Calculated properties

When a free pair of neutral chromium atoms (lowest potential curve found, separated-atom asymptote set to zero) is calculated with scalar-relativistic ωB97M-V (remark: not checked against measurements), the energy relative to the separated atoms at R = 1.8 Å is 0.106 eV. When a two-atom system of uncharged Sn and Hg in free space (lowest potential curve found, separated-atom asymptote set to zero) is calculated with scalar-relativistic LDA (remark: not checked against measurements), the energy relative to the separated atoms at R = 1.5 Å is 37.60 eV, the energy relative to the separated atoms at R = 1.6 Å is 24.00 eV, the energy relative to the separated atoms at R = 1.8 Å is 9.304 eV, the energy relative to the separated atoms at R = 2 Å is 3.011 eV, the energy relative to the separated atoms at R = 2.2 Å is 0.385 eV and the energy relative to the separated atoms at R = 2.4 Å is -0.619 eV. When a two-atom system of uncharged Co and I in free space (lowest potential curve found, separated-atom asymptote set to zero) is calculated with scalar-relativistic MP2 (remark: not checked against measurements), the energy relative to the separated atoms at R = 1.4 Å is 24.71 eV, the energy relative to the separated atoms at R = 1.5 Å is 14.93 eV, the energy relative to the separated atoms at R = 1.6 Å is 8.348 eV, the energy relative to the separated atoms at R = 1.8 Å is 1.031 eV, the energy relative to the separated atoms at R = 2 Å is -1.990 eV and the energy relative to the separated atoms at R = 2.2 Å is -3.014 eV. We ran scalar-relativistic PBE0 on a two-atom system of uncharged Li and Hf in free space (lowest potential curve found, separated-atom asymptote set to zero) (remark: not checked against measurements; lacks spin-orbit coupling, which matters here) and found that its energy relative to the separated atoms at R = 2.2 Å is -0.021 eV and its energy relative to the separated atoms at R = 2.4 Å is -0.338 eV. When a two-atom system of uncharged B and Tc in free space (lowest potential curve found, separated-atom asymptote set to zero) is calculated with scalar-relativistic CCSD(T) (remark: not checked against measurements), the energy relative to the separated atoms at R = 1.5 Å is -2.205 eV. We ran scalar-relativistic PBE0 on a two-atom system of uncharged In and Tl in free space (lowest potential curve found, separated-atom asymptote set to zero) (remark: not checked against measurements; lacks spin-orbit coupling, which matters here) and found that its energy relative to the separated atoms at R = 2 Å is 3.925 eV, its energy relative to the separated atoms at R = 2.2 Å is 0.924 eV, its energy relative to the separated atoms at R = 2.4 Å is -0.382 eV and its energy relative to the separated atoms at R = 2.6 Å is -0.889 eV. We ran scalar-relativistic MP2 on a two-atom system of uncharged Be and Rh in free space (lowest potential curve found, separated-atom asymptote set to zero) (remark: not checked against measurements) and found that its energy relative to the separated atoms at R = 0.4 Å is 729.8 eV, its energy relative to the separated atoms at R = 0.45 Å is 523.6 eV, its energy relative to the separated atoms at R = 0.5 Å is 385.1 eV, its energy relative to the separated atoms at R = 0.6 Å is 220.3 eV, its energy relative to the separated atoms at R = 0.7 Å is 130.4 eV and its energy relative to the separated atoms at R = 0.8 Å is 77.18 eV. We ran scalar-relativistic ωB97M-V on a two-atom system of uncharged Na and Zn in free space (lowest potential curve found, separated-atom asymptote set to zero) (remark: not checked against measurements) and found that its energy relative to the separated atoms at R = 0.15 Å is 11040.6 eV, its energy relative to the separated atoms at R = 0.2 Å is 6324.6 eV, its energy relative to the separated atoms at R = 0.25 Å is 4042.2 eV, its energy relative to the separated atoms at R = 0.3 Å is 2656.2 eV, its energy relative to the separated atoms at R = 0.35 Å is 1789.9 eV and its energy relative to the separated atoms at R = 0.4 Å is 1246.3 eV.